Crystal & Space group & Method & Result & experiment \\
\hline
AuICl & I-42d & hybrid DFT (HSE06) & calculated band gap 0.94 eV & - \\
PbO & P-1 & r²SCAN+rVV10 & ΔH_f -1.17 eV/atom & PbO (β (yellow)): formation enthalpy -51.94 kcal/mol (298 K) \\
Na3FeF6 & P21/c & r²SCAN+U & crystal density 3.22 g cm⁻³; decomposition energy ΔE_d (compound minus competing phases) -31 meV per atom & - \\
BaSc2Ac2O7 & I4/mmm & DFT (PBE) & magnetization M 0.00 μB per atom & - \\
RbGaTe2 & C2/c & r²SCAN+rVV10 & crystal density 4.55 g cm⁻³; decomposition energy ΔE_d (compound minus competing phases) 35 meV per atom; atomisation energy per atom 3.03 eV/atom & - \\
MgGeF6 & R-3 & r²SCAN+rVV10 & crystal density 3.84 g cm⁻³; decomposition energy ΔE_d (compound minus competing phases) -117 meV per atom; atomisation energy per atom 4.58 eV/atom & - \\
Ca2Eu2Bi2O & I4/mmm & r²SCAN+rVV10 & bulk modulus B_0 49 GPa & - \\
CuFeCr4Se8 & F-43m & DFT (r2SCAN) & magnetization M 0.50 μB per atom & - \\
PbSnF8 & I-4m2 & r²SCAN+rVV10 & crystal density 6.49 g cm⁻³; decomposition energy ΔE_d (compound minus competing phases) -1 meV per atom; atomisation energy per atom 3.76 eV/atom & - \\
Ti2Co3Si & P6_3/mmc & DFT (r2SCAN) & crystal density 6.90 g cm⁻³; decomposition energy ΔE_d (compound minus competing phases) 94 meV per atom; atomisation energy per atom 5.20 eV/atom; density of states at the Fermi level 0.89 per eV per atom & - \\
Ag2S & Cmcm & HSEsol & calculated band gap 1.23 eV & Ag2S (P21/c): band gap 1.1 eV \\
CuH2F4 & P2_1/c & r²SCAN+rVV10 & magnetization M 0.00 μB per atom & - \\
KLi2P & Pmmn & DFT (r2SCAN) & volume per atom 21.7 Å3/atom & - \\
RbOH·3H2O & P1 & r²SCAN+rVV10 & magnetization M 0.00 μB per atom & - \\
cubic Cs2ZrI6 & - & r²SCAN+rVV10 & crystal density 4.76 g cm⁻³; decomposition energy ΔE_d (compound minus competing phases) -83 meV per atom; atomisation energy per atom 3.28 eV/atom & - \\
AgCO3 & C2/c & rev-vdW-DF2 & ΔH_f -0.90 eV/atom & - \\